First-principles data

r2SCAN predicts that BMg2N3Zn [P63/mmc] has an a-axis lattice constant of 3.444 Å, a c-axis lattice parameter of 16.48 Å, a density of 3.272 g/cc and a mean nearest-neighbour distance of 1.740 Å.
HSE06 gives ordered CsAgZn0.5Hg0.5Se2 [C222] (remark: doubtful: the cell and its end members may not have kept one structure) an energy relative to the composition-weighted average of CsAgHgSe2 and CsAgZnSe2 in their I-4m2 forms of -8.403 meV per atom.
HSE06 predicts that LuMoO4Br [P-1] (-1.6% uniaxial strain along [001]) (remark: without LO-TO splitting) has a maximum zone-center phonon frequency (no LO-TO splitting) of 992 cm-1.
r2SCAN gives NbVRu [I4mm] a density of 9.095 g/cc, a mean nearest-neighbour distance of 2.657 Å, an a-axis lattice constant of 3.084 Å, a c-axis lattice parameter of 9.404 Å and an average distance from the V site to its 14 nearest neighbors of 2.857 Å.
r2SCAN gives Li2CdThTe4 [P2/m] a min. optical phonon freq. at Γ (imag. as negative) of 30.65 cm-1, a relative permittivity εr (electronic contribution, averaged over directions) of 8.361 and a directionally averaged long-wavelength refractive index of 2.892.
MACE-MPA-0 (machine-learned potential) gives CoMgSb [F-43m] an atomic volume of 19 A^3/atom.
mBEEF predicts that CuLi3Ni8 [P-3m1] (remark: doubtful: it includes the strain energy of another functional's geometry) has a heat of formation of 0.0 eV atom⁻¹.
HSE06 gives ordered Mg0.5Zn0.5S0.75Te0.25 [Amm2] a bulk modulus B of 57 GPa.
PET-OMat-S (machine-learned potential) predicts that CuFeNi2 [P4/mmm] has a Hill shear modulus of 73.71 GPa, a polycrystalline Young's modulus (Hill) of 192.0 GPa, an elastic stiffness coefficient c11 of 276.4 GPa, an elastic stiffness coefficient c12 of 65.90 GPa, an elastic stiffness coefficient c13 of 137.1 GPa and an elastic stiffness coefficient c33 of 223.7 GPa.
PET-OMat-S (machine-learned potential) predicts that AsCu3Se4 [P-43m] (at 0.5 GPa) has a min. optical phonon freq. at Γ (imag. as negative) of 51.50 cm-1.
PET-OMat-S (machine-learned potential) predicts that BaGa3Zn [I4mm] has a Hill shear modulus of 26.48 GPa, a polycrystalline Young's modulus (Hill) of 65.67 GPa, an elastic stiffness coefficient c11 of 73.89 GPa, an elastic stiffness coefficient c12 of 19.93 GPa, an elastic stiffness coefficient c13 of 29.71 GPa and an elastic stiffness coefficient c33 of 73.04 GPa.
PET-MAD-S 1.6 (machine-learned potential) gives LaYSeS [R3m] a bulk modulus B of 81 GPa.
PET-MAD-S 1.6 (machine-learned potential) gives ordered Sn0.5Si2.5N4 [Pm] a heat of formation of -1.0 eV atom⁻¹.
PBEsol predicts that anti-CdI2-type CTa2 (-0.8% biaxial strain in the (11-20) plane) has an average DOS within approximately ±0.2 eV of the Fermi level of 0.242 states/eV per atom, an E(ε) − E(0) of 3.147 meV per atom and an average in-plane stress (tensile positive) of -4.653 GPa.
r2SCAN predicts that Ca2AgCuP2 [P-6m2] has an atomic volume of 20 A^3/atom.
PBEsol+DMFT gives S2SnTe2V [P3m1] a largest screened d-shell local moment in the paramagnetic phase of 1.025 μB, a max. d-shell μ_inst of 2.129 μB and a m*/m_band of 2.058.